Simulation summary

optB88-vdW//r²SCAN+rVV10 run on bare W(110), tetrakis(dimethylamido)hafnium adsorbed on a full inhibitor layer of 1,3-diisopropylimidazol-2-ylidene (bound by IiPr → C9H15N2* + ½ H2; 1.3 per nm²), 1.48 nm² cell (remark: not checked against measurements; the reference layer relaxed to a lower form) finished: molecular E_ads, negative for exothermic adsorption = -1.25 eV
transition-state theory on optB88-vdW//r²SCAN+rVV10 run on bare C54-TiSi2(001), HfCl4 adsorbed on a full inhibitor layer of bis(dimethylamino)dimethylsilane (bound by SiMe2(NMe2)2 → SiC4H12N* + C2H6N*; 1.3 per nm²), less one molecule per cell,, 1.57 nm² cell, gas at 10 Pa (remark: not checked against measurements; its electronic state is in doubt; the slab has a lower form; with estimated vibrations) finished: base-10 logarithm of the equilibrium fractional coverage of the intact adsorbate at 250 °C, without reactions = 0.0
r²SCAN with a full core hole run on amorphous In-Ga-Zn oxide (In:Ga:Zn = 5:1:6), O atom (neighbours Zn at 1.87 Å (which has 4 O), In at 2.03 Å (5 O), In at 2.14 Å (6 O); 2.9 Å from the defect) at an O vacancy (charge +2; the missing O was bonded to 2 In and 1 Ga; nearest metals In at 2.2 Å, Ga at 2.5 Å, Zn at 3.2 Å, Zn at 3.3 Å and In at 3.3 Å), 1 eV broadening, energy scale calibrated to ZnO's measured peak (remark: not checked against measurements; a learned potential made the glass; includes a lasting rearrangement of the glass) finished: cross section at the 1st of 3 maxima in the O K-edge NEXAFS spectrum = 0.87 Mb, X-ray absorption cross-section σ at the 2nd of 3 O K-edge peaks = 0.63 Mb, photoabsorption cross-section σ at the 3rd of 3 O K-edge peaks = 0.52 Mb
TASK run on O vacancy with added F near the amorphous SiO2/amorphous InGaZnO4 interface (model 2), distance from interface 1 into the amorphous SiO2: 5.7 Å (remark: one site in one model; shallow levels aren't counted) finished: stable defect charge from VBM to CBM of amorphous InGaZnO4 = 1 e
HSE06 on r²SCAN geometries run on zinc-blende SiC (3C, F-43m) with 3.12% Ga substitution on the Si sublattice (1.5×10²¹ dopants/cm³), neutral dopants arranged periodically, fixed undoped r2SCAN cell, without spin-orbit interaction (remark: not checked against measurements) finished: dopant scattering strength for holes 0.16 eV from the band edge at scattering vector 0.72 Å⁻¹, as rms matrix element times cell volume = 46 eV Å³
harmonic transition-state theory on r²SCAN+rVV10//rev-vdW-DF2 run on H2O_ad + O_ad → 2 OH_ad on the mixed Co–Si termination of CoSi(100) (remark: the same calculation in rev-vdW-DF2 missed its lab check on barriers; the energy of spin polarization is rev-vdW-DF2's; a lower minimum lies just before the saddle; the slab's lower magnetic state isn't used) finished: log₁₀(k1/s⁻¹), forward step, per site with θ = 1 for each adsorbed reactant, T = 200 °C = 12.2, log₁₀(k1/s⁻¹), forward step, per site with θ = 1 for each adsorbed reactant, T = 300 °C = 12.2, log₁₀(k1/s⁻¹), forward step, per site with θ = 1 for each adsorbed reactant, T = 400 °C = 12.1
optB88-vdW//rev-vdW-DF2 run on surface reaction CHNCH_ads → HCN_ads + CH_ads on CoSi2(111), Si termination (remark: not checked against measurements) finished: ΔrE for separately adsorbed species = 0.43 eV
PBE0-D3(BJ)//ωB97X-D3(BJ) run on the gas-phase dissociative ionization e⁻ + NiHF → NiH + F⁺ + 2 e⁻ (remark: not checked against measurements) finished: 0 K thermochemical limit for the reaction = 21.71 eV
r²SCAN ΔSCF on HSE06 geometries run on a-HfO2-coated a-SiO2, O atom (bonded to 1 H at 0.97 Å and 3 Hf at 2.15 to 2.33 Å; bonded to the added H; 4.4 Å into the amorphous HfO2 from the interface) at interstitial H (charge +1; 4.6 Å into the amorphous HfO2 from the interface) in a stack (remark: atoms' shifts narrowly missed their lab check; one small model of the interface) finished: O 1s BE shift vs. the same atom without the defect = 2.52 eV
HSE06-D3(BJ) on r²SCAN+rVV10 geometries run on an antiparallel bilayer of ZrSe2 in AbC CbA stacking, at +4% biaxial strain, sites lettered from the bottom, anions in capitals (remark: not checked against measurements; sensitive to the layer spacing, which this method didn't relax) finished: energy measured from that of the AbC AcB stacking sequence = 120.58 meV per unit cell
B2GP-PLYP-D3(BJ)//ωB97X-D3(BJ) run on gas-phase DEA channel In(SH)2 + e⁻ → In(SH)⁻ + SH (remark: not checked against measurements) finished: 0 K thermochemical limit for the reaction = 0.92 eV
B3LYP-D4/C-PCM with no outer waters run on [Pd(NH3)2(OH)(H2O)]⁺(aq), SP-4 geometry, singlet spin state finished: highest harmonic vibrational frequency = 3798 1/cm
LAK on r²SCAN geometries run on amorphous In-Ga mixed oxide with a molar In-to-Ga ratio of 3:1, O atom (bonded to 2 In and 1 Ga; 2.52 Å from the defect) at interstitial H (charge -1; as H on metal; nearest metals In at 1.9 Å, In at 2.0 Å, Ga at 2.8 Å, Ga at 3.2 Å and In at 3.4 Å) (remark: such values missed their lab check; a learned potential made the glass; usually not the lowest form at this charge) finished: ¹⁷O quadrupolar coupling constant C_Q = 4.70 MHz
DFT (PBEsol) run on diffusion of the Al self-interstitial along the Σ7 (321)[-111] symmetric tilt grain boundary in CsCl-type RuAl (remark: not checked against measurements; a path might leave an antisite behind; may depend on the cell's width) finished: ΔEm ([1-45]) = 2.37 eV
r²SCAN+rVV10 run on amorphous Al2O3 with 7.2 OH per nm², reaction O-H* + GaMe3 → O-GaMe2* + CH4 (GaMe3 = trimethylgallium) at a full inhibitor layer of aniline (bound by aniline + OH* → C6H6N* + H2O; 4.5 per nm²), 1.11 nm² cell (remark: one patch of a glass that a learned potential made; the slab has a lower form) finished: TS bond length of the reacting H–C pair = 1.45 Å, TS bond length of the reacting Ga–O pair = 2.95 Å, TS bond length of the reacting O–H pair = 1.18 Å, TS bond length of the reacting Ga–C pair = 2.13 Å
r²SCAN+rVV10//rev-vdW-DF2 run on reaction HCl* → Cl* + H* on Al-terminated θ-CuAl2(001) precovered with 9.6 Cl per nm², 1.46 nm² surface supercell (remark: not checked against measurements; the surface itself rearranges; an adsorbed state may be short-lived; the layer has a lower arrangement that the search missed; may include a further rebuilding of the surface) finished: ΔrE for separately adsorbed species = -1.01 eV
r²SCAN on HSE06 geometries run on β-Ga2O3 (space group C2/m), Zn on Ga's site, charge +1, spin 1, on the Ga site with 4 O at a mean 1.84 Å, about Cs symmetry, nucleus: Ga with 4 O at 1.82 to 1.87 Å, 3.23 Å from the atom with the most spin (remark: the isotropic part lacks core polarization; in a test radical the isotropic part was over 25% off the all-electron value) finished: gallium-69 contact hyperfine constant = -35.2 MHz, ⁶⁹Ga anisotropic hyperfine parameter b (A∥ = a + 2b) = 0.65 MHz
a mean-field microkinetic model on r²SCAN+rVV10//rev-vdW-DF2 (worse than guessing on published processes) run on RhCp(cod)/H2 thermal ALD process for Rh on Rh(111), doses: 10 Pa for 2 s then 100 Pa for 10 s, with 5 s purges, cod: 1,5-cyclooctadiene (remark: this model missed its lab check; the model has no sink for the precursor's carbon, so any that stays limits growth; the slab's lower magnetic state isn't used; near this end, the cycles swing, perhaps falsely, and their mean is taken) finished: T_min of the ALD window (scan range 50–400 °C) = 225 °C
rev-vdW-DF2//r²SCAN+rVV10 run on bare wurtzite ZnO(10-10), reaction HfCl3* → HfCl2* + Cl* (further dissociation; following HfCl4 → HfCl3* + Cl*; the grafted Hf is bonded to three O of the surface), 1.34 nm² cell (remark: not checked against measurements) finished: energy of reaction = -0.38 eV, reaction energy for forming the product at the most favorable site found = -1.69 eV
ωB97M-V/SMD//B3LYP-D4 with 12 explicit outer waters run on aqueous [TaF(OH)5]⁻, octahedral, singlet finished: intrinsic atomic orbital charge summed over the explicit outer waters = -0.22 e
r2SCAN meta-GGA run on amorphous Ga-Zn mixed oxide with a molar Ga-to-Zn ratio of 1:1, O atom (neighbours Ga at 1.84 Å (which has 3 O), Ga at 1.93 Å (5 O), Ga at 1.97 Å (4 O); 1.97 Å from the defect) at an O vacancy holding one H (charge 0; as H on metal; the missing O was bonded to 3 Ga; nearest metals Ga at 1.8 Å, Ga at 1.9 Å, Ga at 2.3 Å, Zn at 3.1 Å and Zn at 3.2 Å) (remark: a learned potential made the glass; this form is never the stable one in HSE06) finished: s contribution to the local spin moment in the PAW sphere = 0.010 electrons, atomic p spin population (PAW sphere) = 0.131 electrons
LC-ωPBE-D3(BJ)/SMD//B3LYP-D4 with no outer waters run on reaction of [Cu(H2O)6]²⁺ with C3H10N2 in water to give [Cu(C3H10N2)(H2O)3]²⁺ and 3 H2O, ligand, in any protonation state: 1,3-diaminopropane (remark: the same calculation in ωB97M-V/SMD missed its lab check; the method's mean absolute error on like measurements is 8.8 log units; a structure keeps a stray imaginary mode) finished: binding constant expressed as log10 K at 25 °C = 22.7
r²SCAN + T-matrix run on wurtzite AlN (space group P63mc), La on Al's site, neutral (remark: not checked against measurements) finished: resonance frequency for phonon scattering = 2.8 THz
r²SCAN with HSE06 band edges run on zinc-blende GaAs (space group F-43m), interstitial Pt, with the pure elements as reservoirs (remark: a lower state may be missing; not checked against measurements) finished: E_form (EF at midgap) = 1.87 eV, equilibrium charge state for a mid-gap Fermi level = 0.00 e